Q: What does r2SCAN meta-GGA give for wurtzite Ga0.75Sc0.25N with 2.08% In on the cation sublattice (stress-free, single Ga35Sc12InN48 special quasirandom structure, collective polarization reversal through the hexagonal-BN-like intermediate) (remark: not checked against measurements)?
A: The energy barrier for polarization reversal is 278.6 meV per formula unit, the energy of the polarization-reversed state with respect to the starting state, for a fixed dopant arrangement is 3.7 meV per formula unit and the ½ΔP on switching, c-axis component is 120.9 μC/cm².